First-principles data

Formula, Space group, Case, Functional, Remark, Result
amorphous ternary oxide containing indium and zinc in a mole ratio of 1 to 3, -, "O atom (neighbours Zn at 1.93 Å (which has 4 O), Zn at 2.03 Å (4 O), Zn at 2.11 Å (4 O), In at 2.15 Å (5 O); 2.37 Å from the defect) at an O vacancy holding one H (charge -1; as H on metal; the missing O was bonded to 1 In and 3 Zn; nearest metals Zn at 1.5 Å, Zn at 2.0 Å, Zn at 2.1 Å, In at 2.1 Å and In at 3.5 Å)", HSE06 ΔSCF on r²SCAN geometries, "not checked against measurements; a learned potential made the glass; it may ionize in a larger cell; metals trap two of the electrons, and in HSE06 such forms are almost never as stable as charge +1; without the cell's charged background, about 0.2 eV higher per unit of positive charge", O 1s core-level shift (CLS) from the mean O binding energy in the pristine film -0.32 eV
hydrogenated amorphous silicon carbonitride (SiCN:H) with 39% H (modelled as Si36N22C28H54), -, "reaction Si-N + NH3 → Si-NH2 + H-N of one molecule with one Si-N bond, at one 1.72 Å bond picked as typical, with the attacked Si bonded to 2 N and 2 C, and the leaving N to 3 Si at angles of 113° and 121° to the bond", rev-vdW-DF2 on r²SCAN+rVV10 geometries, not checked against measurements; the glass is a bond-switching model, relative energy ΔE of the reactant complex (free gas + empty glass = 0) -0.42 eV
wurtzite-type GaN with lanthanum substituted on 33.3% of the cation sites, -, "(0001) growth plane, -2% biaxial strain, disorder represented by a single quasi-random Ga32La16N48 supercell", r²SCAN+rVV10, -, density 6.441 g/cm³; effective frequency of polar phonons polarized perpendicular to c 372 cm-1; effective polar-mode frequency along the c-axis 358 cm-1
amorphous 1:4:1 indium-gallium-zinc oxide, -, "O atom (bonded to 1 In and 2 Ga; 2.96 Å from the defect) at an O vacancy holding one H (charge -1; as H on metal; the missing O was bonded to 1 In and 2 Ga; nearest metals Ga at 1.7 Å, In at 1.8 Å, Ga at 2.3 Å, Ga at 3.2 Å and Ga at 3.3 Å)", HSE06 on r²SCAN geometries, "such values missed their lab check; a learned potential made the glass; metals trap two of the electrons, and in HSE06 such forms are almost never as stable as charge +1", C_Q (e²qQ/h) of ¹⁷O 5.74 MHz
"Ca-Ta co-doped h-BN-like AlN (25% Ca, 12.5% Ta of cation sites), constrained to be planar", -, "relaxed lattice parameters and positions (zero stress), one Al30Ca12Ta6N48 SQS, no configurational averaging", PBEsol, not checked against measurements, unit-cell dimension a 3.544 angstrom; c-axis length 4.327 angstrom
RuAl(110) (clean surface), -, "O atom (bonded to C, and to Al and Ru of the surface) of intact adsorbed HCOOH, adsorbate coverage of 1.00 per nm²", PBEsol ΔSCF on r²SCAN+rVV10 geometries, "its lab check passed, but had no case like this; at best metastable, as a reacted form is lower", "O 1s binding energy (referenced to the Fermi level, calibrated to one measured line) 531.56 eV"
baddeleyite-type HfO2, -, "As replacing Hf (AsHf), charge +1, atom: O with 3 Hf at 2.04 to 2.09 Å, 2.9 Å from the defect", r²SCAN ΔSCF, such values missed their lab check, O 1s BE shift referenced to the same crystallographic site in the pristine host -0.56 eV; ΔEB(O 1s) relative to the perfect-crystal O site average -0.32 eV; initial-state contribution to the O 1s core-level shift relative to the same site in the perfect crystal -0.62 eV; ΔEB(O 1s) due to final-state effects (vs. the same site in the pristine host) 0.06 eV
amorphous Ta2O5 with 4.7 OH per nm², -, "H2 adsorbed on a full inhibitor layer of butanethiol (bound by BuSH + OH* → C4H9S* + H2O; 3.1 per nm²), 1.27 nm² cell", optB88-vdW//r²SCAN+rVV10, r2SCAN+rVV10 missed its lab check on layers' densities and losses; one patch of a glass that a learned potential made; the slab has a lower form, ΔE_ads for the molecularly adsorbed state (negative = stable) -0.08 eV
HCOOH* dissociation to COOH* and H* on the Mo(110) surface at a Cp precoverage of 2.3 nm⁻², -, slab cell with a surface area of 1.75 nm², RPBE//rev-vdW-DF2, not checked against measurements, ΔrE for separately adsorbed species -0.68 eV
the gas-phase protolysis SiH2Cl2 + HCOOH → SiH2ClOCHO + HCl, -, -, transition-state theory with Eckart tunneling on r²SCAN-D4//ωB97X-D3(BJ), the same calculation in ωB97M-V missed its lab check on rates, log₁₀[k∞(100 °C)/(cm³ molec⁻¹ s⁻¹)] -22.9; log₁₀[k∞(200 °C)/(cm³ molec⁻¹ s⁻¹)] -21.2; log₁₀[k∞(300 °C)/(cm³ molec⁻¹ s⁻¹)] -20.0; log₁₀[k∞(400 °C)/(cm³ molec⁻¹ s⁻¹)] -19.2
gas-phase dissociative electron attachment e⁻ + IrCp(chd) → Ir(chd) + Cp⁻, -, "chd: 1,3-cyclohexadiene", ωB97M-V//ωB97X-D3(BJ), not checked against measurements, "Eth (thermochemical, 0 K) 3.79 eV"
bare rutile TiO2(110), -, "Cl atom (bonded to Ti of the surface) of the adsorbed product of the step MoO2Cl2 → MoO2Cl* + Cl*, coverage 0.87 per nm²", HSE06 ΔSCF on r²SCAN+rVV10 geometries, not checked against measurements; the product may have lower forms, Cl 2p3/2 XPS chemical shift referenced to the Cl atom bonded to Mo in the free MoO2Cl2 molecule -2.56 eV
HN(CH3)2 adsorbed on IrAl(110) exposing both Al and Ir atoms, -, -, rev-vdW-DF2, this method missed its lab check, "Ead (negative = bound) -1.19 eV; reaction energy to form it from the gases CH4, NH3 and H2 0.70 eV"
diamond cubic Si, Fd-3m, "interstitial Cd, charge +1, spin 1/2, about Td symmetry, nucleus: Si with 4 Si at 2.35 to 2.36 Å, 4.72 Å from the atom with the most spin, mean of 4 alike", DD-PBE0 on HSE06 geometries, this charge is never the stable one; probably depends on the cell's size, Voronoi atomic spin population ρ 0.003 electrons
vapor-phase elimination of atomic Br from CrBr4 to give CrBr3, -, -, CCSD(T)//ωB97X-D3(BJ), not checked against measurements; some of this molecule's thresholds have a large triples correction, bond dissociation energy (BDE) at 0 K 2.04 eV
SrNi3Ge2, P63/mmc, "(0001) top surface, current along [11-20], single crystal with fully diffuse surfaces", r²SCAN + a Boltzmann size-effect model, not checked against measurements; its bulk resistivity comes from a calculation that missed its lab check, 295 K resistivity of a 5 nm-thick film 10.4 μΩ·cm; 295 K resistivity of a 10 nm-thick film 9.41 μΩ·cm; 295 K resistivity of a 20 nm-thick film 8.93 μΩ·cm
"amorphous Si46N32C26H28 (SiCN:H, [H] = 21 at.%)", -, "reaction Si-H + HF → Si-F + H2 of one molecule with one Si-H bond, at one Si–H bond of length 1.49 Å chosen for a low saddle-point energy, with nearest neighbours 1 H, 1 N and 2 C for the attacked atom and 1 Si for the leaving atom", r²SCAN+rVV10, this method missed its lab check on reaction energies; the glass is a bond-switching model; other bonds change too; this glass's gap and easiest reactions may be those of defects, "reaction free energy (25 °C, 1 bar of each gas, by-product in the gas phase) -1.68 eV; reaction free energy (400 °C, 1 bar of each gas, by-product in the gas phase) -1.60 eV; reaction free energy (900 °C, 1 bar of each gas, by-product in the gas phase) -1.53 eV"
Pd3Si-terminated Fe2P-type Pd2Si(0001) / 4 atomic planes of hcp Ru(0001) / Pd3Si-terminated Fe2P-type Pd2Si(0001) junction, -, "layers given from bottom to top, coincidence supercell of 3:19:3 surface cells, strain ≤ 3.3%, close-packed directions rotated by 3° then 3° from one crystal to the next, both leads in the same orientation", RPBE, the same calculation in r2SCAN missed its lab check; an idealized interface; a lower structure may exist, work of adhesion Wad between the Ru layer and the top Pd2Si layer 2.40 J m-2
zinc-blende BP, F-43m, "As replacing P (AsP), neutral charge state", r²SCAN + T-matrix and Boltzmann transport, this method missed its lab check, concentration of defects at which the phonon thermal conductivity at room temperature falls by 10% 3e+18 cm⁻³; concentration of defects at which the phonon thermal conductivity at room temperature falls by 50% 6.3e+19 cm⁻³
gaseous BCl2Br, -, name: bromodichloroborane, CCSD(T)//ωB97X-D3(BJ), -, ionization energy without geometry relaxation 11.13 eV; adiabatic IP 10.90 eV
WPt2, Immm, "r2SCAN structure, axes a < b < c", HSE06, -, ⟨vF⟩ 7.86 ×10⁵ m/s
clean (10-10) face of GaN in which one scandium atom occupies the nearest like surface site sharing no bond with the reaction site, -, "reaction NH3(g) → NH2* + H* (dissociative adsorption; NH2 goes to the Ga atom and H to the N atom) at two bonded surface atoms (bare Ga and bare N), in-plane supercell area 1.32 nm²", r²SCAN+rVV10, -, "ZPE correction to the transition state energy, referenced to the separated reactants -0.03 eV; zero-point energy correction to the reaction energy from the separated reactants to the product 0.11 eV"
the gas-phase dissociative electron attachment e⁻ + Ni(CO)2(CNMe) → Ni(CO)2⁻ + CNMe, -, CNMe: methyl isocyanide, PBE0-D3(BJ)//ωB97X-D3(BJ), not checked against measurements; the double hybrid and the other functionals disagree, "Eth (thermochemical, 0 K) 0.93 eV"
α-cristobalite SiO2(101) surface with 4.9 single silanol groups per nm², -, "band of the bend of OH bonded to Si (mixed with the motion of the slab's own bonds; Si-O stretch of OH bonded to Si; the higher in wavenumber of 2 such; 5 modes per cell) at the reacting site before the step O-H* + Si(nPr)(OMe)3 → O-Si(nPr)(OMe)2* + MeOH, 1.6 nm² per periodic cell", r²SCAN+rVV10, -, assigned motion's contribution to the vibrational band 61 %